Simulation summary

compound & space group & theory & result \\
\hline
NaAlS$_{2}$ & #33 & r²SCAN+rVV10 & net magnetic moment μ 0.0 μB per atom \\
Ti$_{4}$SiTe$_{2}$ & #140 & DFT-PBE & cell volume per atom 19 Å^3/atom \\